DFT results

crystal, symmetry, case, theory, remark, result
rhombohedral Sm₂YCdZn₄, R3̄m, -1% uniaxial strain parallel to [0001], LDA, -, mean transverse strain 0.195 %
cubic Si (silicon), Pm3̄m, R3̄m before relaxation, LDA, -, density of states within about 0.4 eV of the Fermi level 0.435 states/eV per atom; energy relative to the Pm-3m structure 2.37 meV/atom
CsTlSnF6, P3m1, -, SevenNet-0 (machine-learned potential), -, energy of formation -2.49 eV/atom
monoclinic ZrTiN₂, Cm, -, LAK, doubtful: it includes the strain energy of another functional's geometry, energy of formation -1.76 eV/atom
hcp platinum, -, -, GFN1-xTB (tight binding), doubtful: it relaxed to a cell whose proportions differ from the given one's by over 8%; without LO-TO splitting, top optical phonon 112 cm-1
monoclinic FeNiO₂, C2/m, (100) plane strained biaxially by +2%, PBE, -, volume 9.7 Å³/atom
rhombohedral PbSnSSe, R3m, -, PET-OMat-S (machine-learned potential), -, elastic constant C44 14.07 GPa; Poisson's ratio (Hill average) 0.326; longitudinal speed of sound in a polycrystal 2.942 km/s; transverse speed of sound in a polycrystal 1.496 km/s; elastic Debye temperature 165.4 K
rhombohedral In₄GaN₃As₂, R3m, -, PBE, -, density 6.023 g/cm³; mean distance to the nearest neighbour 2.257 Å; lattice constant a 3.777 Å; lattice constant c 48.26 Å; mean distance from the Ga site to its first shell of neighbours 1.946 Å
rhombohedral AlCu, R3̄m, -, SevenNet-0 (machine-learned potential), -, lowest optical phonon at the zone centre (negative if imaginary) 170.1 cm⁻¹
hexagonal BaAlAsO₃F₂, P6̄2c, -, PBEsol, -, mean electron mass 1.65 m_e
orthorhombic IrWO₅, Amm2, -, PBE, -, net moment 0.00 μB/atom
Cu3NbS2Te2, Cmm2, -, PET-OMat-S (machine-learned potential), -, energy of formation -0.30 eV/atom